polar orthorhombic (Pca21) HfO2 with Sc on 6.25% of the cation sites and Nb on 6.25% of the cation sites, zero stress, single Hf28Sc2Nb2O64 SQS, lowest-energy unconstrained switching path found, 32 f.u. reversed / GGA-PBEsol (remark: not checked against measurements) / ΔE_sw (switching barrier): 53.9 meV per formula unit
GaN (wurtzite), Y content 16.7% of cation sites, (0001) film, -3% biaxial strain, one Ga40Y8N48 SQS, lowest-barrier unconstrained switching path found, 48 f.u. / LDA (remark: not checked against measurements) / ΔE_sw (switching barrier): 100.0 meV per formula unit